Simulation summary

Task: estimate the r²SCAN+U result for tetragonal EuFe$_2$O$_5$Ra (space group I4/mmm).
Answer: net magnetic moment μ 0.05 μB per atom

Q: What does r²SCAN+U+rVV10 give for monoclinic F$_6$FeGe$_2$ (space group C2/c)?
A: The net magnetic moment μ is 0.00 μB per atom.

Q: What does r²SCAN give for Y2Mn2Cu15 (space group R-3m)?
A: The net magnetic moment μ is 0.00 μB per atom.

Task: estimate the r²SCAN+U result for orthorhombic Br$_2$F$_4$K$_2$V (space group Fmmm).
Answer: net magnetic moment μ 0.11 μB per atom

Q: What does r²SCAN+U give for trigonal F$_9$Na$_2$PuRb$_3$ (space group P$\bar{3}$m1)?
A: The net magnetic moment μ is 0.27 μB per atom.

Q: What does r²SCAN give for cubic Co$_7$Ni (space group Fm$\bar{3}$m)?
A: The net magnetic moment μ is 1.72 μB per atom.

Task: estimate the r²SCAN result for monoclinic Eu$_2$H$_7$Rh (space group C2/c).
Answer: net magnetic moment μ 1.40 μB per atom

Q: What does r²SCAN+rVV10 give for monoclinic Li$_2$PaSe$_6$Sn$_3$ (space group C2/m)?
A: The net magnetic moment μ is 0.00 μB per atom.

Task: estimate the r²SCAN result for TiMnCoPt (space group Pmmm).
Answer: net magnetic moment μ 1.03 μB per atom

Task: estimate the r²SCAN result for La2Co2Cu (space group Immm).
Answer: net magnetic moment μ 0.00 μB per atom

Task: estimate the r²SCAN+rVV10 result for NaYbP2S6 (space group P-1).
Answer: net magnetic moment μ 0.03 μB per atom

Q: What does r²SCAN give for tetragonal RhRu$_3$V$_4$ (space group P4/mmm)?
A: The net magnetic moment μ is 0.00 μB per atom.

Task: estimate the r²SCAN result for tetragonal Bi$_4$CrSbTi$_{10}$ (space group I422).
Answer: net magnetic moment μ 0.00 μB per atom

Task: estimate the r²SCAN result for tetragonal FeNb$_2$V (space group P4/mmm).
Answer: net magnetic moment μ 0.00 μB per atom

Q: What does r²SCAN+rVV10 give for rhombohedral Br$_8$CaPu$_3$ (space group R$\bar{3}$m)?
A: The net magnetic moment μ is 1.50 μB per atom.

Q: What does r²SCAN+U give for trigonal MnO$_9$Ra$_3$Sn$_2$ (space group P$\bar{3}$m1)?
A: The net magnetic moment μ is 0.00 μB per atom.

Task: estimate the r²SCAN result for TiVGe (space group P4/nmm).
Answer: net magnetic moment μ 0.00 μB per atom

Task: estimate the r²SCAN result for tetragonal Au$_3$Mn (space group I4/mmm).
Answer: net magnetic moment μ 0.00 μB per atom

Task: estimate the r²SCAN result for LaHfSn (space group P4/nmm).
Answer: net magnetic moment μ 0.23 μB per atom

Task: estimate the r²SCAN+U result for TlBaMoF6 (space group P-31c).
Answer: net magnetic moment μ 0.33 μB per atom

Task: estimate the r²SCAN result for Pu2TcN3 (space group Immm).
Answer: net magnetic moment μ 0.00 μB per atom

Task: estimate the r²SCAN result for MgV4S8 (space group F-43m).
Answer: net magnetic moment μ 0.46 μB per atom

Q: What does r²SCAN give for monoclinic Ni$_3$Pt$_7$ (space group C2/m)?
A: The net magnetic moment μ is 0.49 μB per atom.

Task: estimate the r²SCAN result for tetragonal Al$_4$Co$_5$Mn (space group P4/mmm).
Answer: net magnetic moment μ 0.48 μB per atom

Task: estimate the r²SCAN result for tetragonal ordered Zr$_{0.5}$Ti$_{0.5}$Ag$_2$ (space group P4/mmm).
Answer: net magnetic moment μ 0.04 μB per atom

Q: What does r²SCAN+U give for PbNiPdO4 (space group Imma)?
A: The net magnetic moment μ is 0.00 μB per atom.

Q: What does r²SCAN+U+rVV10 give for monoclinic AgBr$_6$Mn$_2$Tl (space group C2/c)?
A: The net magnetic moment μ is 0.00 μB per atom.

Task: estimate the r²SCAN result for hexagonal GaPdZr (space group P6$_3$/mmc).
Answer: net magnetic moment μ 0.00 μB per atom

Task: estimate the r²SCAN+rVV10 result for Sr2NpTe4 (space group Pbam).
Answer: net magnetic moment μ 0.00 μB per atom

Task: estimate the r²SCAN+U result for SrCuNiF6 (space group C2).
Answer: net magnetic moment μ 0.33 μB per atom

Task: estimate the r²SCAN result for cubic Cu$_7$LaO$_{12}$ (space group Im$\bar{3}$).
Answer: net magnetic moment μ 0.00 μB per atom

Q: What does r²SCAN+U give for NiCr15O24 (space group R3)?
A: The net magnetic moment μ is 0.10 μB per atom.